Computed values

A rhodium atom occupying a silicon lattice site (RhSi) in β-trisilicon tetranitride (spin-polarized, total moment 1 μB at charge state -4 and 0 μB at charge state -5) was studied in r2SCAN (remark: an unsure charge correction), where its ΔQ (-4/-5) equals 1.76 amu^½ Å and its largest single-atom relaxation between charge states -4 and -5 equals 0.13 Å.
K on Ta's site in amorphous Ta36Si14N50 (mean over sites) was studied in r2SCAN (remark: a learned potential made the glass), where its q$_{Bader}$(K) equals 0.66 e, its Bader atomic volume of K equals 13.0 Å^3, its magnetic moment per K atom equals 0.0 μB and its distance between K and the closest atom equals 2.41 Å.
Within r2SCAN+rVV10, a Ti atom (bonded to 3 N and 5 C) of gaseous (cyclopentadienyl)tris(dimethylamido)titanium (TiCp(NMe2)3) (single molecule in vacuum) is found to have a d$_{min}$(Ti–N) of 1.93 Å, a longest Ti–N bond length of 1.94 Å, a d$_{min}$(Ti–C) of 2.40 Å and a longest Ti–C bond length of 2.44 Å.
Within DD-PBE0 on HSE06 geometries, C on N's site next to a vacancy of Al in wurtzite AlN (P63mc) (charge -1, spin 1/2, about Cs symmetry) (remark: this charge is never the stable one) is found to have a N↑ − N↓ summed over all Al atoms of 0.00 electrons, a N↑ − N↓ summed over all C atoms of -0.03 electrons and a N↑ − N↓ summed over all N atoms of 1.03 electrons.
Iridium at an interstitial site ($\mathrm{Ir_{i}}$) in low quartz (silicon(IV) oxide) (minimum-energy configuration at every charge state) was studied in HSE06 (remark: energies and stresses disagree on it; not checked against measurements), where its V$_{rel}$ (q = +2, E$_F$ = VBM) equals 8.8 Å^3 and its relaxation volume in charge state +2 with the Fermi level at the conduction band minimum equals 42.4 Å^3.
Within transition-state theory on r2SCAN+rVV10, the reaction Hf(NMe2)4 → Hf(NMe2)3* + NMe2* (Hf(NMe2)4 = tetrakis(dimethylamido)hafnium) at a full inhibitor layer of trimethoxy(phenyl)silane (bound by SiPh(OMe)3 → SiC9H13O3* + ½ H2; 1.3 per nm²) on bare W(110) (1.48 nm² cell, gas at 10 Pa) (remark: not checked against measurements; the product can fall back, so it assumes a further step that takes 1 s; with estimated vibrations) is found to have a log10(net TOF / s⁻¹) at 150 °C, without competing reactions of -7.6, a log10(net TOF / s⁻¹) at 250 °C, without competing reactions of -7.6 and a log10(net TOF / s⁻¹) at 350 °C, without competing reactions of -8.8.
Substitutional Fe solute on the Cu site at a coherent (111) twin boundary in cubic Cu (copper) (Fm-3m) was studied in RPBE on r2SCAN geometries (remark: not checked against measurements), where its E$_{seg}$ at the site nearest the fault plane, negative for binding equals 0.051 eV and its E$_{seg}$ at the most stable site near the fault, negative for binding equals 0.000 eV.
Within r2SCAN, C on Si's site next to interstitial O in 4H-SiC (P63mc) (4H polytype, charge 0, C1 symmetry, atom: the defect's O, with 1 C and 2 Si as neighbours) is found to have an Einstein frequency along the stiffest axis (all other atoms fixed) of 1017 cm⁻¹, a single-atom vibrational frequency along the axis of intermediate stiffness with all other atoms frozen of 480 cm⁻¹ and an Einstein wavenumber along the softest principal axis (all other atoms fixed) of 307 cm⁻¹.
Within PBEsol, Sc-doped wurtzite AlN with Sc on 8.33% of cation sites ((0001) film, ε$_{xx}$ = ε$_{yy}$ = +3%, single SQS cell (Al$_{44}$Sc$_4$N$_{48}$)) (remark: not checked against measurements) is found to have a longitudinal sound velocity v$_{33}$^D of 9.44 km s⁻¹.
Within HSE06, a complex of Cl with a Si dangling bond (back-bond atoms: Ge, O, Si) near the interface of HfO$_2$/SiO$_2$ on Si$_{0.5}$Ge$_{0.5}$(001) held at the in-plane lattice constant of Si (0.6 Å into Si$_{0.5}$Ge$_{0.5}$ from interface 1 (top (001) face of Si$_{0.5}$Ge$_{0.5}$, in contact with SiO$_2$)) (remark: one site in one model) is found to have a total spin moment in charge state 0 of 0.00 μB, a d(Cl–Si), shortest bond of the Cl atom, q = 0 of 2.074 Å and an intrinsic atomic orbital (IAO) partial charge of Cl in charge state 0 of -0.28 e.
Within harmonic transition-state theory on r2SCAN+rVV10//rev-vdW-DF2, the elementary step C$_2$H$_5$* + * → C$_2$H$_4$* + H* on Ru(10-15) (remark: the same calculation in rev-vdW-DF2 missed its lab check on barriers) is found to have a log₁₀ of the forward rate constant k$_f$ (s⁻¹) at 200 °C of 12.9, a log₁₀ of the forward rate constant k$_f$ (s⁻¹) at 300 °C of 12.9, a log₁₀ of the forward rate constant k$_f$ (s⁻¹) at 400 °C of 13.0 and a log10(k$_{rev}$/s⁻¹) at 300 °C, per site at unit coverages of 7.1.
the gas-phase reaction Ti(NMe2)3(Me-amd) → Ti(NMe2)3 + Me-amd (Me-amd: N,N'-dimethylacetamidinato) was studied in PBE0-D3(BJ) (remark: not checked against measurements), where its bond dissociation enthalpy at 298 K equals 360.7 kJ/mol and its reaction entropy at a temperature of 298 K and a pressure of 1 bar equals 197 J/(mol K).
an isolated pair of neutral B and Sc atoms (lowest electronic state found, spin-unrestricted) was studied in scalar-relativistic r2SCAN, where its mean-square total spin ⟨S²⟩ at a distance of 0.1 Å equals 2.00, its mean-square total spin ⟨S²⟩ at a distance of 0.125 Å equals 2.00, its mean-square total spin ⟨S²⟩ at a distance of 0.15 Å equals 2.00, its mean-square total spin ⟨S²⟩ at a distance of 0.2 Å equals 2.00, its mean-square total spin ⟨S²⟩ at a distance of 0.25 Å equals 0.00 and its mean-square total spin ⟨S²⟩ at a distance of 0.3 Å equals 0.00.
The reaction Si-H* + SiH3(NSi2H6) → Si-SiH3* + disilazane (ligand exchange on a hydrogen-ended surface) on (2×1) dimer reconstruction of silicon (100) bearing one chemisorbed hydrogen atom on each dimer atom (calculated in a cell of 1.18 square nanometers) was studied in r2SCAN+rVV10, where its length of the new Si-Si bond in the product equals 2.33 Å.
Within r2SCAN+rVV10, free-standing monolayer 1H-MoS$_2$ at 6% biaxial tension with two S vacancies, one in each face and as close as possible, plus one adsorbed Ir atom (adsorption configuration, supercell of 79 atoms excluding the adatom) is found to have a highest occupied level relative to vacuum on the atom side of -5.82 eV and a LUMO energy relative to the vacuum level on the atom's side of -5.50 eV.
Within B2GP-PLYP-D3(BJ)//ωB97X-D3(BJ), the gas-phase dissociative ionization e⁻ + GeMe2(CF3) → GeMe(CF3) + CH3⁺ + 2 e⁻ (remark: not checked against measurements) is found to have a thermochemical threshold at 0 K of 11.82 eV.